First-principles data

* Hf(NEt2)4 adsorbed on bare Mo(110), molecular adsorbate, areal density 0.65 nm⁻²: rev-vdW-DF2 (remark: the same calculation in r2SCAN+rVV10 missed its lab check) adsorbate binding energy E_b (more negative = stronger binding) -2.61 eV